Calculated properties

La2Rh3Ga (R-3m), (10-14) surface / r2SCAN+rVV10 / workfunction: 3.13 eV
CoRhO3 (Pna21), (100) surface, no spin / r2SCAN meta-GGA / workfunction: 5.80 eV
chalcopyrite zinc silicon arsenide, (110) surface / r2SCAN+rVV10 / surface formation energy: 0.91 J m⁻²
Ag$_{2}$HgO$_{2}$ (P4$_{3}$2$_{1}$2), hydrogen interstitial / r2SCAN, against HSE06's band edges / acceptor level of interstitial hydrogen above the valence-band maximum: 1.38 eV
cesium tetrachlorogallate (CsGaCl$_{4}$) (Pnma) / r2SCAN meta-GGA / magnetic moment per atom: 0.00 μB/atom
Cs$_{3}$MgBrCl$_{4}$ (I4/mcm) / r2SCAN+rVV10 / average volume per atom: 35.0 Å³ per atom
Ca$_{2}$BeH$_{6}$ (Fm-3m) / r2SCAN meta-GGA / average volume per atom: 8.9 Å³ per atom
Hf$_{4}$Ge$_{5}$Te$_{3}$ (C2/m) / r2SCAN meta-GGA / ΔE$_{f}$: -0.63 eV/atom
Li$_{2}$Ba$_{2}$Ge$_{3}$ (Cmcm) / DFT (PBE) / magnetic moment per atom: 0.00 μB/atom
NiCuZn (Imm2) / r2SCAN meta-GGA / magnetic moment per atom: 0.00 μB/atom
Ca2PI (R-3m) / a learned potential, on slabs that it relaxed and DFT didn't / average surface energy of the equilibrium crystal shape from slabs relaxed with a machine-learned potential rather than DFT: 0.51 J m⁻² / relative area of the predominant {hkl} family on the equilibrium crystal shape (ECS), from MLIP-optimized slabs without DFT reoptimization: 69 % / equilibrium morphology flatness from MLFF-optimised slabs without DFT re-optimisation: 1.42 / elongation of the Wulff polyhedron based on surface slabs relaxed by a machine-learned force field instead of DFT: 1 / Wulff shape sphericity (MLIP-relaxed slabs, no DFT relaxation): 0.84
K$_{2}$H$_{2}$TeO$_{5}$ (P-1) / HSE06 hybrid DFT / calculated E$_{g}$: 4.54 eV
Y$_{2}$Ru$_{2}$Al (Immm), (001) surface / r2SCAN meta-GGA / workfunction: 2.33 eV
Sn in Cu at 345 °C / PBEsol barriers and modes in the five-frequency model / log10 solute diff. coeff. (cm2/s): -16.57
Pt$_{5}$Si$_{2}$ (C2/c), (110) surface / r2SCAN meta-GGA / surface formation energy: 1.54 J m⁻²
Gd$_{3}$Rh$_{4}$As$_{4}$ (Pmmm) / r2SCAN meta-GGA / average volume per atom: 18.9 Å³ per atom